First-principles data

Task: estimate the HSE06 result for a cobalt-for-titanium substitution ($\mathrm{Co_{Ti}}$) in anatase (titanium dioxide) (charge -2, spin 3/2, about C2 symmetry, nucleus: O with 2 Ti at 1.83 to 1.92 Å and 1 Co at 2.02 Å, 2.02 Å from the atom with the most spin, mean of 2 alike).
Answer: net p spin on the atom (in its PAW sphere) 0.020 electrons

Q: What does HSE06 give for Ga on Al's site near the interface of amorphous Al2O3 on amorphous InGa3Zn2O8 (5.1 Å into the amorphous Al2O3 from interface 1, at a site bonded to 6 O) (remark: one site in one model; this method missed its lab check)?
A: The isotropic O-17 hyperfine coupling of the atom with the most spin (charge state +1) is -46.0 MHz.

Q: What does r²SCAN ΔSCF give for C on P's site next to Se on P's site in zinc-blende InP in F-43m (charge 0, atom: Se with 4 In at 2.71 to 2.80 Å, part of the defect) (remark: such values missed their lab check, which had only other elements; one k-point can split like atoms by about 0.3 eV)?
A: The core-level Se 3d binding-energy shift (relative to Se on P's site at charge +1) is -0.32 eV, the initial-state part of the Se 3d shift (relative to Se on P's site at charge +1) is -0.31 eV and the final-state (screening) part of the Se 3d shift (relative to Se on P's site at charge +1) is -0.01 eV.

Q: What does rev-vdW-DF2//r²SCAN+rVV10 give for the reaction Hf* + 4 F* + 3 SiI4(g) → HfFI3(g) + 3 SiFI3(g) at the added Hf atom (originally bonded to 6 F) on HfF$_{4}$(100) carrying one additional HfF$_{4}$ formula unit (1.52 nm² surface cell) (remark: r2SCAN+rVV10 missed its lab check on which materials etch)?
A: The overall reaction energy per atom removed is 0.97 eV.

Q: What does r²SCAN+rVV10 with HSE06 band edges give for K on Cd's site in zinc-blende CdTe in F-43m (with the pure elements as reservoirs) (remark: not checked against measurements)?
A: The formation energy with Fermi level in mid gap is 0.32 eV and the most stable charge with Fermi level in mid gap is -1 e.

Task: estimate the r²SCAN ΔSCF result for an In atom (with a share of the trapped electrons; neighbours O at 2.13, 2.14, 2.19 and 2.24 Å; nearest metal In at 2.78 Å; 2.05 Å from the defect) at an O vacancy (charge 0; the missing O was bonded to 3 In and 1 Ga; nearest metals In at 1.9 Å, In at 2.1 Å, In at 2.3 Å, Ga at 2.9 Å and Zn at 3.3 Å) in a-InGaZnO (In:Ga:Zn = 3:1:2) (remark: not checked against measurements; a learned potential made the glass).
Answer: core-level In 3d binding-energy shift (relative to its element's mean in the defect-free film) -0.23 eV

Task: estimate the rev-vdW-DF2 result for CH$_{3}$N(CH$_{2}$)NH adsorbed on the Pt(111) surface.
Answer: net Bader charge on the adsorbate -0.10 e, work function change on adsorption (one adsorbate per 1.29 nm²) -1.17 eV and highest harmonic wavenumber of the adsorbate 3282 cm-1

Q: What does HSE06 (partly with r²SCAN force constants) + T-matrix and Boltzmann transport give for Re on Mg's site in MgO in Fm-3m (charge +2, 3 unpaired electrons, no free-carrier scattering, 1e20 defects/cm³) (remark: the same calculation in r2SCAN missed its lab check on dopants that give free carriers; the defect's scattering is probably a little low; leaves out scattering by the defect's spin or reorientation)?
A: The mean phonon-defect scattering rate from the force-constant change alone (2 THz) is 0.038 ns⁻¹, the mean phonon-defect scattering rate from the force-constant change alone (3 THz) is 0.27 ns⁻¹, the mean phonon-defect scattering rate from the force-constant change alone (4 THz) is 0.91 ns⁻¹, the mean phonon-defect scattering rate from the force-constant change alone (6 THz) is 7.6 ns⁻¹, the mean phonon-defect scattering rate from the force-constant change alone (8 THz) is 53 ns⁻¹ and the mean phonon-defect scattering rate from the force-constant change alone (12 THz) is 180 ns⁻¹.